Task: estimate the DFT-PBEsol result for tetragonal NiFe₂(110) (I4/mmm) (5.2 Å film).
Answer: surface energy σ 2.76 J/m²

Task: estimate the DFT (r2SCAN) result for tetragonal TlCsClI(110) (P4mm) (17.1 Å film).
Answer: calculated Eg 3.11 eV

Task: estimate the SevenNet-l3i5 (machine-learned potential) result for a two-dimensional (2D) nanosheet of ordered PtSe₁.₂₅S₀.₇₅.
Answer: formation energy per atom -0.38 eV atom⁻¹

Q: What does DFT (LDA) give for monoclinic CrMoSi₂(001) (P2₁) (4.7 Å film)?
A: The work function φ is 4.21 eV.

Q: What does DFT (r2SCAN) give for the (11-20) surface of Cd3Zn2S3Se2 (R3m) (4.0 Å film)?
A: The ionization potential (IP) is 6.18 eV.

Task: estimate the DFT (LDA) result for substitutional Bi on the Si site (site 4 of 5) in monoclinic Si₅C₃ (Pm) (1 in 20).
Answer: electronic density of states near the Fermi level (within about 0.4 eV) 0.174 states/eV per atom

Task: estimate the DFT-PBE result for the (110) surface of zinc-blende CdS (F-43m) (12.4 Å film).
Answer: surface energy σ 0.35 J/m²

Task: estimate the DFT (r2SCAN) result for substitutional Na on the Zr site in orthorhombic ordered Hf₀.₇₅Zr₀.₂₅C (Pmmm) (1 in 4).
Answer: electronic density of states near the Fermi level (within about 0.4 eV) 0.245 states/eV per atom